First-principles data

| compound | space group | case | functional | remark | result |
|---|---|---|---|---|---|
| In$_{2}$O$_{2}$Te | I4/mmm | - | HSE12 | - | calculated E$_{g}$ 0.00 eV |
| ZnWO4 | P2/c | - | GAM | doubtful | harmonic average of the effective mass of holes over crystal directions 2.221 m0 |
| Ru$_{2}$CoAgAl$_{6}$ | Amm2 | - | r2SCAN meta-GGA | - | volume per atom 13.7 A^3/atom |
| MgY$_{2}$Zn$_{2}$Cd$_{2}$ | P-1 | P-1-type order, 29% pairs of dissimilar atoms | HSE06 hybrid DFT | - | calculated E$_{g}$ 0.00 eV |
| KHgF3 | Pm-3m | - | HSE12s | - | Poisson's ratio (Voigt–Reuss–Hill average) 0.383; longitudinal sound velocity v$_{l}$ (polycrystalline) 3.862 km s⁻¹; transverse acoustic velocity v$_{T}$ in polycrystalline form 1.681 km s⁻¹; θ$_{D}$ from the mean sound velocity 214.0 K |
| WCo$_{4}$Ga$_{3}$ | P4/mmm | - | r2SCAN meta-GGA | - | softest optical mode frequency at q = 0 (negative if unstable) 86.85 cm-1 |
| Zn2SeTe | R3m | R3m order with 38% unlike pairs | PET-OMat-S (machine-learned potential) | - | energy relative to the R3m ordering with 25% unlike pairs 0.649 meV per atom |
| V$_{6}$Ru$_{7}$ | R-3m | [0001] axis strained uniaxially by -1.5% | DFT (PBEsol) | - | volume per atom 13.1 A^3/atom |
| HfMn$_{2}$Sb$_{2}$ | I4/mmm | - | HSE06 hybrid DFT | - | formation energy from the elements -0.02 eV atom⁻¹ |
| Pt$_{2}$CuZn | I4/mmm | - | DFT (PBEsol) | - | a-axis lattice constant 3.953 Å; lattice parameter c 6.968 Å; density 15.83 g/cm^3; mean nearest-neighbour distance 2.635 Å; minimum Pt–neighbor distance d$_{min}$ 2.635 Å |
| Pt$_{2}$Cu$_{3}$ | I4/mmm | - | r2SCAN meta-GGA | without LO-TO splitting | highest-frequency Γ mode without LO–TO splitting 241 cm-1 |
| CaInAlSe4 | I-4 | +1% biaxial strain in the (100) plane | r2SCAN meta-GGA | - | harmonic average of the effective mass of holes over crystal directions 1.244 m0; energy difference ΔE with respect to the unstrained lattice 0.629 meV per atom; average in-plane stress (tensile positive) 0.383 GPa |
| C$_{24}$H$_{10}$F$_{24}$N$_{10}$Co$_{2}$ | P-1 | - | rVV10 | - | K$_{0}$ 11 GPa |
| FeAgCu$_{2}$ | I-4m2 | - | DFT (PBEsol) | - | formation energy from the elements 0.29 eV atom⁻¹ |
| La3Ta2N5O2 | I4/mmm | - | HSE06 hybrid DFT | - | calculated lowest direct bandgap 1.409 eV |
| cubic perovskite potassium zinc fluoride | - | (110)-plane biaxial strain: +2.4%, cell clamped out of plane | DFT (PBEsol) | - | m$_{e}$* 0.43 m0 |
| VCd$_{12}$ | Im-3 | - | PET-OMat-S (machine-learned potential) | - | longitudinal sound velocity v$_{l}$ (polycrystalline) 2.696 km s⁻¹; transverse acoustic velocity v$_{T}$ in polycrystalline form 1.078 km s⁻¹; θ$_{D}$ from the mean sound velocity 128.5 K |
| Hf2ZrTiSi4 | Pm | -3% uniaxial strain along [100] | SevenNet-0 (machine-learned potential) | - | volume per atom 16.6 A^3/atom |
| Pd3Al | P63/mmc | - | HISS | - | calculated E$_{g}$ 0.00 eV |
| MnOs6Ga | P-6m2 | - | DFT (PBEsol) | - | density of electronic states g(E) within roughly 0.2 eV on either side of the Fermi level 1.044 states/eV per atom |
| RuCu2O5 | I4mm | -2.4% biaxial strain in the (001) plane | rev-vdW-DF2 | - | volume per atom 16.4 A^3/atom |
| YMnTiSn2 | I-4m2 | - | r2SCAN meta-GGA | doubtful | calculated E$_{g}$ 0.00 eV |
| Ba2MgWO6 | P4/mmm | P4/mmm order with 33% unlike pairs | PBEsol0 | doubtful: it includes the strain energy of another functional's geometry | energy relative to the Fm-3m ordering 211.1 meV per atom |
| GaAl4N5 | I4/m | - | HSE06+BSE | - | refractive index n at 589 nm with electron-hole interaction 2.411 |